Within GGA-PBEsol, diffusion of ruthenium atoms along the Σ9 coincidence-site-lattice symmetric tilt boundary (221)[1-10] in fcc rhodium (remark: the same calculation in r2SCAN missed its lab check) is found to have a migration barrier of the pair of substitutional Ru and a vacancy on Rh sites (along [1-10]) of 1.01 eV, a migration barrier of the pair of substitutional Ru and a vacancy on Rh sites (along [11-4]) of 1.01 eV, a migration barrier of the Ru interstitial or interstitialcy (along [1-10]) of 1.04 eV and a migration barrier of the Ru interstitial or interstitialcy (along [11-4]) of 1.42 eV.